DFT results

With DFT-r2SCAN, we obtain for LaRu2P2 (lanthanum ruthenium phosphide) [I4/mmm, no. 139] a free-carrier plasma energy without interband screening of 4.37 eV, a minimum unscreened plasma energy over polarizations of 3.91 eV, a lowest bulk plasmon energy of 17.22 eV, a total solar absorptance of an opaque surface of 51 %, a T_vis of a 10 nm film of 30 % and a hyperbolic window width of 0.00 eV.
Calculations on CaMg7Ni5 intermetallic [Imm2, no. 44] with DFT-r2SCAN yield an Im ε_inter at ħω = 0.5 eV of 98, an Im ε_inter at ħω = 0.75 eV of 46, an Im ε_inter at ħω = 1 eV of 29, an Im ε_inter at ħω = 1.25 eV of 23, an Im ε_inter at ħω = 1.5 eV of 21 and an Im ε_inter at ħω = 2 eV of 14.
Calculations on Mg6PtAu2 intermetallic [P-62m, no. 189] with DFT-r2SCAN yield a reflectance at 450 nm of 73 %, a reflectance at 550 nm of 76 %, a reflectance at 633 nm of 76 % and a reflectance at 650 nm of 76 %.
With DFT-r2SCAN, we obtain for Ti2PdAu6 intermetallic [C2/m, no. 12] a formation enthalpy of -0.3 eV per atom.
Calculations on Fr2RbAt3 [P-3m1] with r2SCAN+rVV10 yield a density-of-states mass of conduction electrons of 0.28 m₀, an electron effective density of states (Nc) at 300 K of 3.7e+18 cm⁻³, an energy separation to the next conduction band of 1.43 eV, a m_h of 2.8 m₀, a m*_DOS,h of 4.6 m₀ and a valence-band effective DOS at 300 K of 2.5e+20 cm⁻³.
Calculations on NH3SO3 [Pbca, no. 61] with DFT-HSE06 yield a computed band-gap energy of 7.7 eV.
Calculations on RbMg(CO3)2 [C2/c, no. 15] with DFT-r2SCAN yield a current spin polarization of -100 %.
With DFT-r2SCAN, we obtain for SrBiO3 (strontium bismuth oxide) [R-3, no. 148] a bulk modulus of 93 GPa.
With DFT-r2SCAN, we obtain for Y2TiPt3Al4 [P-4m2] a Pt–Al nearest-neighbor distance of 2.46 Å, a Ti–Al nearest-neighbor distance of 2.62 Å and an Y–Al nearest-neighbor distance of 3.13 Å.
Calculations on CuAu2F8 [P21/c] with r2SCAN shifted to the HSE06 gap yield a refractive index in the long-wavelength limit of 1.73, an electronic dielectric constant of 2.99, a refractive index n (λ = 589 nm) of 1.76, a long-wavelength refractive-index anisotropy of 0.278, a birefringence Δn at 589 nm of 0.308 and an Abbe's number of 28.
Calculations on CdSiAsP [Cc, no. 9] with DFT-r2SCAN yield a second-order elastic constant C44 of 52.6 GPa, a second-order elastic constant C55 of 52.6 GPa, a second-order elastic constant C66 of 31.1 GPa, a second-order elastic constant C15 of -1.2 GPa, a second-order elastic constant C25 of 1.2 GPa and a second-order elastic constant C35 of -1.2 GPa.
Calculations on Sr2AgPbCl8 (strontium silver lead chloride) [P-1, no. 2] with r2SCAN+rVV10 yield an Ag–Cl nearest-neighbor distance of 2.45 Å, a Pb–Cl nearest-neighbor distance of 2.87 Å and a Sr–Cl nearest-neighbor distance of 2.88 Å.
With DFT-r2SCAN, we obtain for Hf3MoC4 (hafnium molybdenum carbide) [R-3m, no. 166] a shear modulus of 202 GPa, an elastic modulus (E) of 485 GPa, a Poisson ratio of 0.20, a mass per unit volume of 11.9 g/cc, a bulk modulus B of 271 GPa and a universal anisotropy index A^U of 0.04.
Calculations on RaLaAlO4 (radium lanthanum aluminum oxide) [P2_12_12_1, no. 19] with DFT-r2SCAN yield an O 2p orbital occupancy per atom of 5.1 and an oxygen 2p band centre (filled states only, valence band top at zero) of -1.42 eV.
Calculations on Mn(CO3)2 (manganese(IV) carbonate) [P2_1/c, no. 14] with r2SCAN+U yield a C–O nearest-neighbor distance of 1.28 Å and a Mn–O nearest-neighbor distance of 1.89 Å.
Calculations on TaNb2Co9 intermetallic [R-3m, no. 166] with DFT-r2SCAN yield a local magnetic moment on Ta of -0.28 Bohr magnetons and a local magnetic moment on Nb of -0.34 Bohr magnetons.